First-principles data

When GaMe3 adsorbed on α-cristobalite SiO2(101) with 4.9 Si-H per nm² (coverage 0.61 per nm², intact) is calculated with rev-vdW-DF2//r²SCAN+rVV10 (remark: not checked against measurements), the adsorption energy E_ads (negative = exothermic) is -0.38 eV.
When the band of the skeletal bend at N bonded to two C and two Cu (mixed with the rock of CH3 bonded to N; the higher in wavenumber of 2 such; one mode per cell) at the reacting site after the step SiMe3(NMe2) → SiMe3* + NMe2* on bare Cu(111) (0.9 nm² cell) is calculated with DFT (PBEsol) (remark: such values missed their lab check in r2SCAN+rVV10; the product may have lower forms), the harmonic vibrational frequency is 476 cm⁻¹.
When an In atom (neighbours O at 2.09, 2.11, 2.15, 2.17 and 2.34 Å; nearest metal Ga at 3.04 Å; 4.83 Å from the defect) at an O vacancy with two H 2.4 and 2.7 Å away (charge +1; as H2; the missing O was bonded to 1 In, 1 Ga and 1 Zn; the metals nearest to the vacant site are Ga at 2.0 Å, Zn at 2.0 Å, In at 2.9 Å, Ga at 3.1 Å and Ga at 3.2 Å) in amorphous InGaZnO_x (In/Ga/Zn molar ratio 1/2/1) is calculated with DFT (r2SCAN) (remark: not checked against measurements; a learned potential made the glass; this method's Ga and In couplings were 30 to 70% too small in two measured radicals; the isotropic part lacks core polarization; this form is never the stable one in HSE06), the Fermi contact term for ¹¹⁵In is 115 MHz, the weakest principal hyperfine coupling to the indium-115 nucleus is 114 MHz, the principal hyperfine parameter Aii of ¹¹⁵In (second largest in magnitude) is 115 MHz and the largest-magnitude principal value of the ¹¹⁵In hyperfine tensor is 117 MHz.
We ran HSE06+D3(BJ)//r²SCAN+rVV10 on 6-atom Sb cluster on the clean buckled-dimer Si(100)-p(2×2) surface (unreacted with the surface) (remark: the same calculation in r2SCAN+rVV10 missed its lab check) and found that its energy of the heaped or upright form relative to the flat-lying form is 0.57 eV.
When an O atom (bonded to 3 Ga at 1.84 to 2.04 Å) in glassy Ga2O3 (defect-free, quenched sample 8) is calculated with r²SCAN with semicore states (remark: such values missed their lab check; a learned potential made the glass), the electric quadrupole coupling constant C_Q of the O-17 nucleus is 5.57 MHz.
We ran LAK on r²SCAN geometries on an O atom (bonded to 3 In and 1 Zn; 2.96 Å from the defect) at interstitial H (charge +1; as a hydroxyl; nearest metals Zn at 2.3 Å, Ga at 2.5 Å, In at 2.6 Å, In at 3.4 Å and In at 3.4 Å) in amorphous InGaZnO_x (In/Ga/Zn molar ratio 4/1/1) (remark: such values missed their lab check; a learned potential made the glass; includes a lasting rearrangement of the glass) and found that its electric quadrupole coupling constant C_Q of the O-17 nucleus is 3.15 MHz.
When an ordered monolayer of the carboxylic acid C9H18O2 (R-COOH → RCOO* + ½ H2, R = octyl) on bare NiAl(110) is calculated with rev-vdW-DF2 (remark: not checked against measurements; a small difference, which magnifies errors), the incremental reaction energy per added molecule (3.46 → 4.33 nm⁻², negative if exothermic) is -2.3 eV.
We ran transition-state theory with Eckart tunneling on PW6B95-D3(BJ)//ωB97X-D3(BJ) on the protolytic elimination of CH4 from Al(CH3)2Cl + PH3 to form Al(CH3)(PH2)Cl in the gas phase (remark: the same calculation in ωB97M-V missed its lab check on rates) and found that its common logarithm of the high-pressure limiting rate coefficient in cm³ molecule⁻¹ s⁻¹ at 100 °C is -26.4, its common logarithm of the high-pressure limiting rate coefficient in cm³ molecule⁻¹ s⁻¹ at 200 °C is -23.7, its common logarithm of the high-pressure limiting rate coefficient in cm³ molecule⁻¹ s⁻¹ at 300 °C is -21.9 and its common logarithm of the high-pressure limiting rate coefficient in cm³ molecule⁻¹ s⁻¹ at 400 °C is -20.6.
We ran PBEsol on HSE06 geometries on Na(Zn)–N(O) in ZnO (charge +2, spin 1, about C1 symmetry, nucleus: Na with 3 O at 2.13 to 2.21 Å and 1 N at 2.77 Å, part of the defect, 2.77 Å from the atom with the most spin) and found that its ²³Na NQCC is -6.09 MHz and its spin density integrated over the atom's Voronoi cell is 0.010 electrons.
We ran HISS on Cd on In's site in bixbyite In2O3 (Ia-3) (on the In site with 6 O neighbours at a mean 2.19 Å, net spin 1 μB at charge 0 and 0 μB at charge -1) (remark: this method missed its lab check) and found that its (−1/0) thermodynamic transition level above the valence band edge is 1.04 eV and its (−1/0) thermodynamic transition level below the conduction band edge is 2.50 eV.
When P(N)–Li(Ga) in GaN (charge +1, spin 1/2, about C1 symmetry, nucleus: N with 1 P at 1.75 Å, 2 Ga at 1.99 to 2.00 Å and 1 Li at 2.00 Å, 1.75 Å from the atom with the most spin) is calculated with hybrid DFT (HSE06) (remark: this charge is never the stable one), the l = 1 component of the spin population in the atom's PAW sphere is 0.040 electrons.
We ran r²SCAN+rVV10 on rev-vdW-DF2 geometries on an ordered monolayer of the carboxylic acid C13H23F3O2 (R-COOH → RCOO* + H*, R = 12,12,12-trifluorododecyl, H* on a surface anion) on bare rutile TiO2(110) (3.92 molecules per nm², 3 per cell) (remark: this kind of calculation missed its lab check; sensitive to the slab's thickness; such changes were mostly too negative; not every molecule is bonded to the surface; protons moved, so the layer isn't quite the equation's product) and found that its change in work function after coating, taken as the vacuum-level step with band bending neglected is -0.66 eV.
We ran r²SCAN ΔSCF on HSE06+D3(BJ) geometries on an Al atom (bonded to 4 O at 1.71 to 1.89 Å; 1.7 Å from the defect's centre; 2.0 Å into the amorphous Al2O3 from the interface) at an O dangling bond (backed by two Al) (charge -1; 1.3 Å into the amorphous Al2O3 from the interface) in a stack of 1L WSe2 covered by amorphous Al2O3 (remark: atoms' shifts narrowly missed their lab check; one small model of the interface; the frozen core made Al's shifts 12% off in test molecules) and found that its core-level shift (CLS) of Al 2p from its mean binding energy inside the pristine (defect-free) amorphous Al2O3 is -0.68 eV.
We ran hybrid DFT (HSE06) on F(i)–Nb(Hf) in baddeleyite-type HfO2 (charge -2, spin 1, about C1 symmetry, nucleus: Hf with 7 O at 2.01 to 2.27 Å, 3.37 Å from the atom with the most spin) (remark: hardly checked against measurements for such a metal; the isotropic part lacks core polarization) and found that its isotropic component of the ¹⁷⁷Hf hyperfine tensor is 6.78 MHz and its ¹⁷⁷Hf anisotropic hyperfine parameter b (A∥ = a + 2b) is -0.16 MHz.
When the band of the O-H stretch of OH bonded to two Al (the higher in wavenumber of 2 such; 2 modes per cell) at the reacting site before the step O-H* + Ru(EtCp)2 → O-Ru(EtCp)* + EtCpH on hydroxylated α-Al2O3(0001), with 15.3 bridging OH per nm² (1.4 nm² cell) is calculated with r²SCAN+rVV10 (remark: not checked against measurements), the IIR per cell (E ⊥ surface) is 25 km/mol.
When a W atom (bonded to 5 Cl, and to 3 Ir of the surface) of intact adsorbed WCl5 on clean Ir(111) surface (coverage 0.98 per nm²) is calculated with r²SCAN ΔSCF on r²SCAN+rVV10 geometries (remark: its lab check passed, but had no case like this; its calibration, in a metal, may not carry over; about the mean of a spin-split line; less sure for a transition metal in a compound), the W 4f7/2 core-level binding energy (CLBE, Fermi-level reference, aligned to one measured peak) is 32.44 eV.